crystal	space group	case	method	density of states at the Fermi level [states/(eV atom)]
RuAl	Pm-3m	random substitution of ruthenium by indium, 24% of Ru sites, equivalent to 11.8 per 100 total lattice sites	r2SCAN on PBEsol geometries	0.30